First-principles data

compound & case & theory & remark & result \\
\hline
free-standing HfO$_2$ slab (parent phase: polar orthorhombic Pca21, orientation: (110), cation layers: 8) & polar axis along c, 5 H$_2$O adsorbed on each surface per 36 Å² cell & r2SCAN+rVV10 & not checked against measurements; some molecules are loosely bound and turn easily; sensitive to the arrangement of H & layer-resolved ECoN, cation layer 1 from the higher-E$_{vac}$ surface 6.8; layer-resolved ECoN, cation layer 2 from the higher-E$_{vac}$ surface 6.6; layer-resolved ECoN, cation layer 3 from the higher-E$_{vac}$ surface 6.8; layer-resolved ECoN, cation layer 4 from the higher-E$_{vac}$ surface 6.8; layer-resolved ECoN, cation layer 5 from the higher-E$_{vac}$ surface 6.8; layer-resolved ECoN, cation layer 6 from the higher-E$_{vac}$ surface 6.8 \\
m-ZrO$_2$ (010) slab in vacuum (P21/c, 3 cation layers) & clean slab & r2SCAN+rVV10 & not checked against measurements; it may have no barrier to the lower form; only metastable & effective CN in cation plane 1, numbered from the surface inward and averaged over both faces 5.0; effective CN in cation plane 2, numbered from the surface inward and averaged over both faces 6.8 \\
a free-standing (100) film of 6 cation layers cut from polar orthorhombic (Pca21) Hf0.5Zr0.5O2 & polar axis c, Hf and Zr in alternate planes, with 1 × (3 O replaced by 2 N) on each face per 26 Å² cell & r2SCAN+rVV10 & not checked against measurements & effective coordination number in cation layer 1, counted from the positively polarized surface 4.9; effective coordination number in cation layer 2, counted from the positively polarized surface 5.8; effective coordination number in cation layer 3, counted from the positively polarized surface 6.9; effective coordination number in cation layer 4, counted from the positively polarized surface 6.9; effective coordination number in cation layer 5, counted from the positively polarized surface 6.1; effective coordination number in cation layer 6, counted from the positively polarized surface 4.9 \\